First-principles data

crystal & space group & case & theory & remark & result \\
\hline
monoclinic Rb3Nb2S11 & C2/c, No. 15 & - & DFT (r2SCAN) & - & calculated Eg^dir 1.752 eV \\
trigonal ScCu3P2 & P-3m1, No. 164 & - & DFT-PBEsol & - & softest optical mode frequency at q = 0 (negative if unstable) 75.62 cm-1 \\
CaMn2C2 & Fddd & spins ferromagnetic & optB88-vdW & - & average DOS within approximately ±0.2 eV of the Fermi level 0.680 states/eV per atom; spin polarisation near the Fermi level -53.58 %; highest spin moment of any atom 0.818 μB \\
trigonal In4Ga2P3As3 & P3m1, No. 156 & - & DFT (r2SCAN) & - & C13 35.98 GPa; C33 135.4 GPa; C44 31.12 GPa; isotropic Poisson ratio (VRH) 0.273; estimated Vickers hardness (empirical correlation) 5.372 GPa; polycrystalline longitudinal sound velocity 4.761 km s⁻¹ \\
cubic KTaN2 & Fd-3m, No. 227 & - & DFT-PBEsol & - & isotropic Poisson ratio (VRH) 0.389; polycrystalline longitudinal sound velocity 5.392 km s⁻¹; vt (polycrystal) 2.295 km s⁻¹; Debye temperature from elastic constants 277.6 K \\
rhombohedral SnSbAs2 & R3m, No. 160 & - & r2SCAN+rVV10 & without LO-TO splitting & top zone-centre optical mode 207 cm-1 \\
Pb2LaNbO6 & C2/m & - & mBJ & - & orientationally averaged effective hole mass (harmonic average) 0.984 m0 \\
RePt5 & P-62m & - & PET-OMAD-S (machine-learned potential) & without LO-TO splitting & top zone-centre optical mode 191 cm-1 \\